Calculated properties

Q: What does r2SCAN molecular dynamics give for the recoil ejection of O from the surface of bare α-Al2O3(1-102) (single trajectory, topmost O bonded to 3 Al atoms of the slab and given 11.69 eV of kinetic energy along the outward normal, 1.22 nm² supercell, T = 0 K)?
A: The elevation of O relative to its starting height at an elapsed time of 58.03 fs is 3.58 Å and the elevation of O relative to its starting height at an elapsed time of 73.91 fs is 4.08 Å.

Task: estimate the r2SCAN molecular dynamics result for the recoil ejection of O from the surface of bare α-quartz SiO2(0001), closed by siloxane bridges (kick 25° from the outward normal at a random open azimuth to the O atom, which has 2 O-Si bonds to the surface and is outermost, 1.44 nm² cell at 0 K, one trajectory after a recoil of 11.57 eV).
Answer: elevation of O relative to its starting height at an elapsed time of 5.47 fs 0.56 Å, elevation of O relative to its starting height at an elapsed time of 11.01 fs 1.02 Å, elevation of O relative to its starting height at an elapsed time of 20.35 fs 1.52 Å, elevation of O relative to its starting height at an elapsed time of 33.13 fs 2.00 Å, elevation of O relative to its starting height at an elapsed time of 50.49 fs 2.56 Å and elevation of O relative to its starting height at an elapsed time of 66.17 fs 3.05 Å

Q: What does r2SCAN molecular dynamics give for the recoil ejection of O from the surface of initially bare TiN(100), then modified (N replaced by O: 2.8 per nm²) (PKA: O with 5 O–Ti bonds to the surface, depth from topmost atom: 0.14 Å, E_PKA = 9.485 eV, direction: outward normal, cell: 0.71 nm², temperature: 0 K, one trajectory)?
A: The elevation of O relative to its starting height at an elapsed time of 49.74 fs is 3.56 Å and the elevation of O relative to its starting height at an elapsed time of 62.43 fs is 4.09 Å.

Q: What does r2SCAN molecular dynamics give for the recoil ejection of O from the surface of fluorinated monoclinic ZrO2(001), with 7.5 bridging F per nm² (kick along the outward normal to the O atom, which has 2 O-Zr bonds to the surface and lies 0.22 Å below the highest atom, 1.07 nm² cell at 0 K, one trajectory after a recoil of 10.43 eV)?
A: The elevation of O relative to its starting height at an elapsed time of 65.07 fs is 3.57 Å.

Task: estimate the r2SCAN molecular dynamics result for the recoil ejection of O from the surface of fluorinated monoclinic HfO2(001), with 7.6 bridging F per nm² (kick along the outward normal to the O atom, which has 2 O-Hf bonds to the surface and lies 0.21 Å below the highest atom, 1.06 nm² cell at 0 K, one trajectory after a recoil of 10.74 eV).
Answer: elevation of O relative to its starting height at an elapsed time of 4.87 fs 0.54 Å, elevation of O relative to its starting height at an elapsed time of 10.62 fs 1.07 Å, elevation of O relative to its starting height at an elapsed time of 16.82 fs 1.50 Å, elevation of O relative to its starting height at an elapsed time of 26.09 fs 2.03 Å, elevation of O relative to its starting height at an elapsed time of 37.24 fs 2.55 Å and elevation of O relative to its starting height at an elapsed time of 50.46 fs 3.06 Å